| Compound | Symmetry | System | Method | Remark | Result |
|---|---|---|---|---|---|
| Ca$_{4}$MgAl$_{2}$Si$_{3}$O$_{14}$ | P1 | p-type transport | r2SCAN + SOC | The holes are so heavy that they may hop rather than move in bands, which the calculation assumes | thermoelectric power at 600 K and a carrier density of 1e+18 cm⁻³ 744 uV/K; thermoelectric power at 600 K and a carrier density of 1e+19 cm⁻³ 545 uV/K; thermoelectric power at 600 K and a carrier density of 1e+20 cm⁻³ 346 uV/K; thermoelectric power at 600 K and a carrier density of 1e+21 cm⁻³ 137 uV/K |
| ordered ZnTe$_{0.5}$Se$_{0.5}$ | P$\bar{4}$m2 | inner-shell 3d5/2 electrons of Se atoms | HSE06 | - | core-level binding energy referenced to the VBM 52.96 eV |
| K$_{2}$CaThSe$_{4}$ | P2/m | - | r2SCAN+rVV10 | - | mean phonon frequency ⟨ω⟩ for K atoms 121 cm^-1; mean phonon frequency ⟨ω⟩ for Ca atoms 173 cm^-1; mean phonon frequency ⟨ω⟩ for Th atoms 99 cm^-1; mean phonon frequency ⟨ω⟩ for Se atoms 126 cm^-1 |
| Mn3CrO6 | R-3 | - | r2SCAN+U | - | phonon cut-off frequency ν$_{max}$ 691 cm^-1; average phonon frequency ⟨ω⟩ 374 cm^-1; equivalent Debye temperature for the first phonon frequency moment 717 K; max. phononic bandgap width 0 cm^-1; ZPVE 69.5 meV atom⁻¹; specific heat capacity at constant volume c$_{V}$ (T = 298 K) 0.601 J g⁻¹ K⁻¹ |